Calculated properties

H2O impurity (one molecule, intact or as two OH) in amorphous 1:3:2 In-Ga-Zn oxide, at a site beside a void where it rests at charge 0 as two hydroxyls, with O bonded to Ga at 1.91 Å, Zn at 2.05 Å, and O bonded to Zn at 2.03 Å, Zn at 2.06 Å, In at 2.17 Å | HISS (remark: a learned potential made the glass; not checked against measurements, and a related check on crystals missed; one site in one model; includes a lasting rearrangement of the glass) | E_2OH − E_molecule: -1.50 eV
absorbed moisture (a single H2O, molecular or as two -OH groups) in low-density amorphous InGaZnO4 at 4.75 g/cc, at a site beside a void where it rests at charge 0 as two hydroxyls, with O bonded to Zn at 2.08 Å, Zn at 2.13 Å, Zn at 2.16 Å, and O bonded to Zn at 1.99 Å, In at 2.12 Å | HSE06 (relaxed in HSE06) (remark: a learned potential made the glass; not checked against measurements, and a related check on crystals missed; one site in one model) | E_2OH − E_molecule: -1.06 eV